{"compound": "monoclinic Sn₄P₅", "space_group": "C2/m, #12", "method": "HSE06", "remark": "doubtful: it includes the strain energy of another functional's geometry", "energy of formation [eV per atom]": 0.22}
{"compound": "orthorhombic NbSi", "space_group": "Cmmm, #65", "method": "LAK", "energy of formation [eV per atom]": -0.29}